First-principles data

When Br_S-doped wurtzite CdS (P63mc, 1.39% of S sites, 2.8×10²⁰ cm⁻³) (neutral dopant repeated periodically, cell clamped at the dopant-free r2SCAN+rVV10 lattice, SO coupling ignored) is calculated with TASK on r2SCAN geometries (remark: not checked against measurements), the calculated band gap of the undoped host is 2.785 eV.
When niobium-doped α-Ga$_{2}$O$_{3}$, R-3c, with Nb substituting for 1.56% of the Ga atoms (6.5×10²⁰ /cm³) (non-SOC calculation, ordered array of neutral impurities, host at its undoped r2SCAN lattice constants) is calculated with r²SCAN (remark: not checked against measurements), the calculated band gap of the undoped host is 3.513 eV.
When Sn-doped AlAs (F-43m, 6.25% of Al sites substituted, 1.4×10²¹ cm⁻³) (non-SOC calculation, ordered array of neutral impurities, host at its undoped r2SCAN lattice constants) is calculated with HSE06 on r2SCAN geometries (remark: not checked against measurements), the calculated band gap of the undoped host is 2.085 eV.
We ran LAK on r2SCAN geometries on Zn-substituted cubic BN (F-43m) ([Zn] = 5.3×10²¹ cm⁻³, 6.25% of B sites) (non-SOC calculation, ordered array of neutral impurities, host at its undoped r2SCAN lattice constants) (remark: not checked against measurements) and found that its calculated band gap of the undoped host is 5.528 eV.
When magnesium-doped InAlP$_{2}$ (P-4m2) containing 3.4×10²⁰ cm⁻³ of substitutional Mg_In (3.12% of that sublattice) (ordered alloy supercell, periodic charge-neutral doping, pristine r2SCAN lattice constants, SOC not included) is calculated with TASK on r2SCAN geometries (remark: not checked against measurements; the band edge that is followed isn't the host's outermost in this method), the calculated band gap of the undoped host is 2.574 eV.
We ran r²SCAN on hexagonal InN (P63mc) with C substituting for 6.25% of the In atoms (2.0×10²¹ cm⁻³) (q = 0 dopants in a periodic supercell, undoped-host r2SCAN lattice parameters, site symmetry C$_{s}$, scalar-relativistic) (remark: not checked against measurements) and found that its calculated band gap of the undoped host is 0.069 eV.